- Au3Sn2Sb2 (C2/m): r2SCAN+rVV10 unscreened Drude plasma energy 5.77 eV, minimum unscreened plasma energy over polarizations 4.42 eV, lowest plasmon energy 11.09 eV, quasi-static Q_LSPR (−ε1/ε2) at 633 nm 0.51, percentage of solar radiation absorbed by an opaque slab 27 %, VLT (10 nm film) 16 %